Compound, System, Functional, Remark, Energy change on moving the solute from a substitutional site in bulk Cu to the most stable segregation site [eV]
fcc Cu Σ3(112)[1-10] symmetrical tilt grain boundary with Mg solute, one solute atom per 0.63 nm², r2SCAN, this method missed its lab check, -0.33